## CsHg in #2, Zn substitutional on Hg (Zn_Hg) (9-fold site), 1 in 16
HISS results
electronic density of states near the Fermi level (within about 0.4 eV): 0.612 states/eV per atom

## Zr8C4O in P-4m2, Si substituting for C (site 3 of 3), 1 in 8
TM results
electronic density of states near the Fermi level (within about 0.4 eV): 0.555 states/eV per atom

## Sr₂PtPd₃ in #166
rev-vdW-DF2 results
electronic density of states near the Fermi level (within about 0.4 eV): 0.509 states/eV per atom

## Ti₂Rh₆B in #225
r²SCAN+SOC results
electronic density of states near the Fermi level (within about 0.4 eV): 0.529 states/eV per atom

## RuAgCuO₄ in #74, Ir substitutional on Ru (Ir_Ru), 1 in 4
r²SCAN results
electronic density of states near the Fermi level (within about 0.4 eV): 0.285 states/eV per atom
near-EF spin polarization: -7.40 %
net magnetic moment of the simulation cell (spin only): 6.923 μ_B
maximum local spin moment: 1.579 μ_B

## Hf3RhCu2Al3 in P31m, Zn substituting for Al, 1 in 9
GGA-PBEsol results
electronic density of states near the Fermi level (within about 0.4 eV): 0.682 states/eV per atom

## CeAgCd₂ in #225
GGA-PBEsol results
electronic density of states near the Fermi level (within about 0.4 eV): 2.414 states/eV per atom
near-EF spin polarization: 56.30 %
maximum local spin moment: 0.680 μ_B

## TiS in P-6m2, Zr substituting for Ti, 1 in 18
r²SCAN results
electronic density of states near the Fermi level (within about 0.4 eV): 0.271 states/eV per atom

## YPt3As in I4mm, Ni substituting for Pt (8-fold site), 1 in 15
GGA-PBEsol results
electronic density of states near the Fermi level (within about 0.4 eV): 0.454 states/eV per atom

## Sn2PbSi3C4Ge2 in P1
GGA-PBEsol results
electronic density of states near the Fermi level (within about 0.4 eV): 0.242 states/eV per atom

## ordered Hf₀.₂₅Zr₀.₇₅S₀.₂₅Te₁.₇₅ in #156, Y substitutional on Hf (Y_Hf), 1 in 4
r²SCAN+D3(BJ) results
electronic density of states near the Fermi level (within about 0.4 eV): 0.196 states/eV per atom

## CoWP₂ in #194, Ni substitutional on Co (Ni_Co), 1 in 8
r²SCAN results
electronic density of states near the Fermi level (within about 0.4 eV): 0.370 states/eV per atom

## Y₂Pd₃RhGe₄ in #21, Ni substitutional on Pd (Ni_Pd) (4-fold site), 1 in 9
HSE results
electronic density of states near the Fermi level (within about 0.4 eV): 0.385 states/eV per atom

## CaSb₂ in #70, Bi substitutional on Sb (Bi_Sb) (next to 4 Ca and 8 Sb), 1 in 16
HSE12s results
remark: doubtful
electronic density of states near the Fermi level (within about 0.4 eV): 0.241 states/eV per atom

## SrAu₆Ga₂ in #12
GGA-PBEsol results
electronic density of states near the Fermi level (within about 0.4 eV): 0.344 states/eV per atom

## CoPdO3 in R-3, neutral O interstitial, 40-atom cell
LDA results
electronic density of states near the Fermi level (within about 0.4 eV): 0.658 states/eV per atom